Computed values

Cu(111) under 1.5% of biaxial compression
functional: r2SCAN+rVV10
Cu d-band center relative to E$_F$, topmost layer: -2.69 eV

Mo(110) with Cu in a quarter of its top layer
functional: r2SCAN+rVV10
remark: the added element's arrangement is assumed
Cu d-band center relative to E$_F$, topmost layer: -2.76 eV
Mo d-band center relative to E$_F$, topmost layer: -0.18 eV